Simulation summary

Calculations on SiO$_{2}$ [I$\bar{4}$2d, #122] with DFT-r2SCAN yield a density of 2.23 g/cm³, an energy above competing phases of 6 meV/atom and a cohesive energy of 6.47 eV/atom. Measurements on SiO2 (phase not stated) find a density of 2.6 g/cm³ (298 K) and a cohesive energy of 6.43 eV per atom (heats of formation).

Calculations on Fe$_{2}$Ca$_{2}$O$_{5}$ [R$\bar{3}$m, #166] with r2SCAN+U yield a largest atomic moment of 3.70 μB, a magnetisation of 0.00 T and a lead of parallel spins over the best other order of -123 meV per magnetic atom. As measured, Fe2Ca2O5 (Pnma) has an ordered moment of 4.5 μB (for Fe, 4.2 K).

Calculations on RhPt2Cu [P4/mmm] with DFT-r2SCAN yield a shear modulus of 97 GPa and a Young's modulus of 256 GPa.

Calculations on WMg$_{3}$O$_{6}$ [R$\bar{3}$, #148] with r2SCANh yield a calculated least direct gap of 4.74 eV, a density of 5.42 g/cm³ and an energy above competing phases of 34 meV/atom.